r²SCAN+U run on NpCe₃O₈ (space group R3̄m) finished: Np magnetic moment = 2.65 μB
r²SCAN run on Zn₂NbTi₃ (space group Cmmm) finished: Nb magnetic moment = 0.06 μB
r²SCAN run on Ti2RhGa (space group F-43m) finished: Rh magnetic moment = -0.13 μB, Ga magnetic moment = -0.03 μB
r²SCAN run on RuLiKF₆ (space group P312) finished: Ru magnetic moment = 1.20 μB, F magnetic moment = 0.06 μB
r²SCAN run on Sc6In2N (space group Fm-3m) finished: Sc magnetic moment = 0.16 μB, N magnetic moment = -0.04 μB
r²SCAN+U run on FeNb₃P₆O₂₄ (space group R3) finished: Fe magnetic moment = 4.11 μB
r²SCAN+rVV10 run on ThBi (space group Pm-3m) finished: Th magnetic moment = 0.38 μB
r²SCAN run on PdCo₂ (space group Pnma) finished: Pd magnetic moment = 0.32 μB
r²SCAN run on ordered Sr₀.₂₅Ca₀.₇₅ (space group Pmm2) finished: Sr magnetic moment = 0.03 μB
r²SCAN run on AlCoSc₄ (space group F4̄3m) finished: Co magnetic moment = -0.37 μB
r²SCAN run on La5ZnPb3 (space group P63/mcm) finished: Zn magnetic moment = 0.11 μB, Pb magnetic moment = -0.06 μB
r²SCAN run on Ti3FeIr2Ga2Al (space group Amm2) finished: Fe magnetic moment = 2.19 μB
r²SCAN run on Pu₂CrNa₃Se₆ (space group C2/m) finished: Cr magnetic moment = 3.11 μB, Pu magnetic moment = 4.81 μB
r²SCAN+rVV10 run on C₁₄H₈CuN₈ (space group Cc) finished: Cu magnetic moment = 0.68 μB
r²SCAN run on CrNi9In2 (space group P4/mmm) finished: Cr magnetic moment = 2.30 μB
r²SCAN+U run on Cs2LiNiF6 (space group C2/m) finished: Ni magnetic moment = 0.89 μB
r²SCAN run on RaCe2MnS5 (space group I4/mcm) finished: Ce magnetic moment = 0.99 μB
r²SCAN run on Ni₅Sc (space group Cmmm) finished: Sc magnetic moment = -0.12 μB
r²SCAN run on Co₂Fe₃ (space group R3̄m) finished: Co magnetic moment = 1.99 μB
r²SCAN+U+rVV10 run on Mn₂BrF₃ (space group P3̄m1) finished: Br magnetic moment = 0.07 μB, F magnetic moment = 0.08 μB
r²SCAN run on Al₉Pt₃La₂ (space group C2/c) finished: La magnetic moment = 0.09 μB
r²SCAN run on Cr₄InMgSe₈ (space group F4̄3m) finished: Cr magnetic moment = 3.10 μB
r²SCAN+rVV10 run on CrRbTe₂ (space group R3m) finished: Cr magnetic moment = 3.24 μB
r²SCAN+rVV10 run on U₃SrCs₂Se₈ (space group R3m) finished: U magnetic moment = 2.02 μB